Within PBE0-D3(BJ)//ωB97X-D3(BJ), the gas-phase reaction Ru(cyclo[CHCHCHCHN])(EtCp) + Si(CH3)(OSiH3)3 → Ru(cyclo[CHCHCHCHN])(CH3) + Si(OSiH3)3(cyclo[C(CH2CH3)CHCHCHCH]) (second reactant: a molecular model of a methyl; surface modeled: a low-k organosilicate) (remark: not checked against measurements) is found to have an enthalpy change at 298 K from the separated reactants to the singlet activated complex of step 1 of 2 of 239.2 kJ/mol.
the gas-phase oxidative addition Pt(acac)2 + CH4 → PtH(acac)2(CH3) (acac: acetylacetonate) was studied in PBE0-D3(BJ)//ωB97X-D3(BJ) (remark: the same calculation in ωB97M-V missed its lab check on activation energies), where its enthalpy change at 298 K from the separated reactants to the singlet activated complex of step 1 of 2 equals 160.4 kJ/mol.
the gas-phase ligand exchange Ir(acac)(cod) + AlCl3 → Ir(cod)Cl + Al(acac)Cl2 (acac: acetylacetonate, cod: 1,5-cyclooctadiene) was studied in PW6B95-D3(BJ)//ωB97X-D3(BJ) (remark: not checked against measurements; a lower saddle may exist), where its enthalpy change at 298 K from the separated reactants to the singlet activated complex of step 2 of 2 equals -144.0 kJ/mol.
the gas-phase protolysis Ru(CH3)Cp(CO)2 + HBr → RuCpBr(CO)2 + CH4 was studied in PW6B95-D3(BJ)//ωB97X-D3(BJ) (remark: the same calculation in ωB97M-V missed its lab check on activation energies), where its enthalpy change at 298 K from the separated reactants to the singlet activated complex of step 1 of 2 equals 68.3 kJ/mol.
Within PBE0-D3(BJ)//ωB97X-D3(BJ), the gas-phase protolysis Ru(CH2CHCH2)2(cod) + HCl → Ru(CH2CHCH2)(cod)Cl + CH3CHCH2 (cod: 1,5-cyclooctadiene) (remark: the same calculation in ωB97M-V missed its lab check on activation energies) is found to have an enthalpy change at 298 K from the separated reactants to the singlet activated complex of step 1 of 2 of 46.3 kJ/mol.
Within r²SCAN-D4//ωB97X-D3(BJ), the gas-phase ligand exchange Rh(hfac)(CO)2 + AlCl3 → RhCl(CO)2 + Al(hfac)Cl2 (hfac: hexafluoroacetylacetonate) (remark: not checked against measurements) is found to have an enthalpy change at 298 K from the separated reactants to the singlet activated complex of step 2 of 2 of -85.8 kJ/mol.
the gas-phase oxygen transfer IrH(PF3)3 + N2O → IrH(O)(PF3)3 + N2 was studied in r²SCAN-D4//ωB97X-D3(BJ) (remark: the same calculation in ωB97M-V missed its lab check on activation energies; strong spin-orbit coupling is left out; a far lower saddle may exist), where its ΔH_TS (T = 298 K, triplet, step 1/2, rel. to separated reactants) equals 204.6 kJ/mol.
Within ωB97M-V//ωB97X-D3(BJ), SiCl(NH2)3 + NH3 → Si(NH2)4 + HCl (gas-phase protonolysis) (remark: this method missed its lab check on activation energies) is found to have an enthalpy change at 298 K from the separated reactants to the singlet activated complex of step 1 of 2 of 23.4 kJ/mol.
Within PBE0-D3(BJ)//ωB97X-D3(BJ), the gas-phase ligand exchange PtH(CH3)(cod) + SiH4 → PtH2(cod) + SiH3CH3 (cod: 1,5-cyclooctadiene) (remark: not checked against measurements) is found to have an enthalpy change at 298 K from the separated reactants to the singlet activated complex of step 2 of 2 of 71.5 kJ/mol.
Within PW6B95-D3(BJ)//ωB97X-D3(BJ), the exchange reaction TiF4(g) + TiCl4(g) → TiClF3(g) + TiCl3F(g) (remark: not checked against measurements; DFT didn't confirm the whole path) is found to have an enthalpy change at 298 K from the separated reactants to the singlet activated complex of step 1 of 2 of -14.5 kJ/mol.
the gas-phase silylation Cu(dmap)2 + SiH2Cl2 → Cu(SiHCl2)(dmap) + Hdmap (Hdmap: 1-dimethylamino-2-propanol, dmap: 1-dimethylamino-2-propoxide) was studied in r²SCAN-D4//ωB97X-D3(BJ) (remark: not checked against measurements), where its enthalpy of TS 1 of 2 at 298 K relative to the separated reactants, doublet surface equals 28.3 kJ/mol.
Within ωB97M-V//ωB97X-D3(BJ), the gas-phase reaction CoCp(CO)2 + SiF(OSiH3)3 → CoF(CO)2 + Si(OSiH3)3(cyclo[CHCHCHCHCH]) (second reactant: a molecular model of a fluoride; surface modeled: silica) (remark: not checked against measurements; another of the model's groups binds in the highest saddle, which may lie too low) is found to have a ΔH_TS (T = 298 K, triplet, step 1/2, rel. to separated reactants) of 134.4 kJ/mol.
Within PW6B95-D3(BJ)//ωB97X-D3(BJ), gas-phase BH3 addition to Nb((CH3)3CN)(N(CH3)2)3 forming NbH(BH2NC(CH3)3)(N(CH3)2)3 (remark: not checked against measurements; part of the path wasn't followed, so the barrier may be higher; a lower saddle may exist) is found to have an enthalpy change at 298 K from the separated reactants to the singlet activated complex of step 2 of 2 of -92.7 kJ/mol.
Within PBE0-D3(BJ)//ωB97X-D3(BJ), the gas-phase ligand exchange IrCl(CO)3 + SiH2Cl2 → IrH(CO)3 + SiHCl3 (remark: not checked against measurements) is found to have an enthalpy change at 298 K from the separated reactants to the singlet activated complex of step 2 of 2 of 20.7 kJ/mol.
the gas-phase ligand exchange Ir(acac)(cod) + TiCl4 → Ir(cod)Cl + Ti(acac)Cl3 (acac: acetylacetonate, cod: 1,5-cyclooctadiene) was studied in ωB97M-V//ωB97X-D3(BJ) (remark: not checked against measurements), where its enthalpy change at 298 K from the separated reactants to the singlet activated complex of step 1 of 2 equals -26.7 kJ/mol.
Within ωB97M-V//ωB97X-D3(BJ), the gas-phase silylation PtCl2(CO)2 + SiHCl3 → Pt(SiCl3)Cl(CO)2 + HCl (remark: not checked against measurements; a lower saddle may exist) is found to have an enthalpy change at 298 K from the separated reactants to the singlet activated complex of step 1 of 2 of 121.6 kJ/mol.
Within PBE0-D3(BJ)//ωB97X-D3(BJ), the gas-phase ligand exchange Ta((CH3)3CN)(N(CH3)2)3 + BCl3 → Ta((CH3)3CN)(N(CH3)2)2Cl + BCl2N(CH3)2 (remark: not checked against measurements) is found to have an enthalpy change at 298 K from the separated reactants to the singlet activated complex of step 2 of 2 of -137.6 kJ/mol.